Ta2AlRh5 (No. 123), dopants far apart by r2SCAN => d_min(Al–Al) 3.691 Å
(100) PtAg3 surface (No. 139), 6.1 Å slab by EAM (force field) => surface energy γ 1.24 J/m²
YPt2Si (Pnma), (100) surface, 7.3 Å film by LDA => work function φ 5.11 eV
(110) Mn8Si surface (No. 139), 15.6 Å slab by PBEsol (remark: doubtful) => N(E) within ~0.2 eV of EF 1.102 states/eV per atom, spin polarization near the Fermi level -2.33 %, maximum spin magnetic moment on a single atom 2.644 μ_B
La3Ag5Zn6 (C2/m), neutral Ag-on-La antisite (17-fold site), 28-atom cell by HSE06 => N(E) within ~0.4 eV of EF 0.435 states/eV per atom
NiTa2O6 (P42/mnm), P substituting for Ni, 1 in 4 by HSE06 => computed max. energy gap near EF 1.894 eV, computed HOMO-LUMO energy gap ΔEHL 0.000 eV, total spin moment ms of the cell 5 μ_B, maximum spin magnetic moment on a single atom 1.753 μ_B
AgZnGa (No. 107) by optB86b-vdW => N(E) within ~0.2 eV of EF 0.220 states/eV per atom, average Fermi velocity 12.60 10⁵ m/s
In5Ga2P5As2 (No. 8), tin replacing gallium (next to 4 P), 1 in every 6 substituted by r2SCAN (remark: doubtful) => substitutional energy 1.09 eV
Ag3Cu4 (No. 146), lithium replacing copper (site 1 of 2), Li doping level: 6.25% by r2SCAN => N(E) within ~0.4 eV of EF 0.273 states/eV per atom
(110) MgPt8 surface (No. 139), 11.7 Å slab by HISS => computed band gap 0.00 eV
Mg4La2AuAg (No. 38) by HSE06 => N(E) within ~0.2 eV of EF 0.515 states/eV per atom
(10-10) TiV2 surface (No. 194), 13.0 Å slab by r2SCAN+D3(BJ) => surface energy γ 2.63 J/m²
Na2MnNiO4 (No. 10), neutral manganese antisite on the nickel site, 32-atom supercell by PBEsol+U => total spin moment ms of the cell 23 μ_B, maximum spin magnetic moment on a single atom 3.463 μ_B
ScGaAlP3 (No. 21) by HSE06 (remark: doubtful) => harmonic mean of the directional hole effective masses 0.688 mₑ
(11-20) In2O3 surface (No. 148), 11.1 Å slab by TM (remark: doubtful: it includes the strain energy of another functional's geometry) => surface energy γ 1.37 J/m²
Ti4Al5 (No. 139), neutral helium at an interstitial site, 27-atom supercell by PBEsol => N(E) within ~0.4 eV of EF 0.683 states/eV per atom
4H-GeC (P63mc), neutral Ge-on-C antisite (site 1 of 2), 32-atom cell, C-rich by r2SCAN => defect formation energy 2.71 eV
MgCdHgS3, (010) film, about 8 Å thick ({100} on the underlying tetragonal axes), with Te for the outermost S by PBEsol => computed direct gap Eg,dir 0.792 eV
(10-11) Ba4Zn2In surface (No. 166), 4.9 Å slab by PBEsol => N(E) within ~0.2 eV of EF 1.176 states/eV per atom
Nb3S (No. 5) by SOGGA => N(E) within ~0.4 eV of EF 0.639 states/eV per atom
InAl2P2Sb (No. 119) by mBEEF => harmonic mean of the directional hole effective masses 0.257 mₑ
Nb3Mo3CN5 (No. 156), neutral nitrogen vacancy (site 5 of 5), vs. pure elements, 48 atoms/cell by HSE06 (remark: doubtful: it includes the strain energy of another functional's geometry) => defect formation energy 1.98 eV
D019 Fe3Ga by r2SCAN => N(E) within ~0.4 eV of EF 0.617 states/eV per atom, spin polarization near the Fermi level -44.51 %, maximum spin magnetic moment on a single atom 2.634 μ_B; vs experiment: Fe3Ga (Fm-3m): ordered moment 1.5 μB (for Fe, 298 K, site A)
Au7Ag6 (No. 166) by EAM (force field) => atomic volume 17.8 Å^3/atom
(10-10) Ti6In2N surface (No. 164), 10.2 Å slab by HSE06 => work function φ 4.22 eV
β-WO3 (No. 60) by HSE06 => computed max. energy gap near EF 2.627 eV, computed HOMO-LUMO energy gap ΔEHL 2.627 eV; vs experiment: WO3 (γ, monoclinic I): band gap 2.6 eV (298 K)
ScBiSe (P4/nmm) by TM => N(E) within ~0.2 eV of EF 0.488 states/eV per atom
YAgZrS4 (No. 74) by r2SCAN => cell length a 7.614 Å, lattice constant b 7.894 Å, unit-cell edge length c 11.02 Å
CdHgSTe (No. 8), with +1.5% equibiaxial strain parallel to (11-20) in the ordered crystal's frame by PBEsol => cell length a 7.673 Å, lattice constant b 4.295 Å, unit-cell edge length c 7.280 Å
orthorhombic perovskite ZnGeO3, bismuth replacing germanium, 1 in every 8 substituted by B1WC (remark: doubtful: the moment doesn't fit the electron count, so bands are partly filled on this k-mesh) => computed max. energy gap near EF 1.276 eV, computed HOMO-LUMO energy gap ΔEHL 0.000 eV, total spin moment ms of the cell 0.750 μ_B, maximum spin magnetic moment on a single atom 0.163 μ_B
(110) HfNbTi3C5 surface (No. 107), 6.6 Å slab by SevenNet-0 (machine-learned potential) => surface energy γ 1.73 J/m²
(10-11) Cu7Al6 surface (No. 166), 4.1 Å slab by SOGGA => work function φ 4.40 eV